Calculated properties

PBEsol gives GaAl2BN4 [I-4] a static ε_r of 9.6.
PBEsol gives MgCd2HgSe4 [I-42m] (remark: doubtful) a static ε_r of 12.4.
PBEsol predicts that AuAgF6 [R-3] (remark: doubtful) has a static ε_r of 18.0.
PBEsol gives Y2In2GaN5 [R-3m] (on the lattice of Sc2In2GaN5) a static ε_r of 27.9.